[r²SCAN] Na₂NiO₄Ti (P2/m, #10): V/N = 10.4 Å³ per atom
[r²SCAN] CaS₄Th₂ (I4̄2d, #122): V/N = 22.2 Å³ per atom
[r²SCAN] Ce₃La₂P₄Te (R3̄m, #166): V/N = 28.1 Å³ per atom
[r²SCAN+rVV10] Ag₅Se₃Tl (P4/nbm, #125): V/N = 21.4 Å³ per atom